Simulation summary

According to PBE-D4, Mg2(terephthalate)(terephthalate)(dabco) has an E_bind(CF₄) of 19.8 kJ/mol, an E_bind(CHF₃) of 30.1 kJ/mol, a diameter of the largest sphere that fits in the pores of 9.19 Å and a PLD of 7.5 Å.

At the r2SCAN-D4 level, Rh₂(but-2-ynedioate)₂(1,4-diazabicyclo[2.2.2]octane) shows an E_bind(CF₄) of 21.8 kJ/mol, an E_bind(NF₃) of 19.3 kJ/mol, an E_bind(CHF₃) of 29.8 kJ/mol and a PLD of 5.7 Å.